{"formula": "KLa2CuSeS3", "sg": "Cmcm", "case": "element: K", "xc": "PBEsol", "lowest frequency by PBEsol among the optical phonons at the zone's centre and the waves that double the cell [cm⁻¹]": 22}
{"formula": "RbLa2CuTeSe3", "sg": "Cmcm", "case": "element: Rb", "xc": "PBEsol", "lowest frequency by PBEsol among the optical phonons at the zone's centre and the waves that double the cell [cm⁻¹]": 19}
{"formula": "cesium neodymium copper selenide CsNd2CuSe4", "sg": "Cmcm", "xc": "PBEsol", "lowest frequency by PBEsol among the optical phonons at the zone's centre and the waves that double the cell [cm⁻¹]": 20}